Calculated properties

compound & case & functional & remark & absolute electrostatic potential step across an isolated α-In$_{2}$Se$_{3}$-type In$_{2}$S$_{3}$ layer on this lattice [V] \\
\hline
1L-HfSe$_{2}$ on polar 1L-In$_{2}$S$_{3}$ (α-In$_{2}$Se$_{3}$ type) & 1×1 on 1×1 cells, the polar layer strained to fit & r2SCAN+rVV10 & not checked against measurements & 1.683 \\